Calculated properties

LDA predicts that YNi3Si2 (P6/mmm, #191) (constrained to the YRh3Si2 lattice) has a net magnetization of 0.0 μB per atom. PBEsol gives InAl4P4As (I-4, #82) an incompressibility of 80 GPa. PBEsol+SOC predicts that Pt2Ge3 (P-3m1, #164) has a density of states within about 0.2 eV of the Fermi energy of 0.469 states/eV per atom. MS2 predicts that ZnSe (R3m) has a hole eff. mass (directional harmonic avg.) of 0.316 m_e. In experiments on ZnSe (zincblende, F-43m), the hole mass is 0.6 m_e (300 K).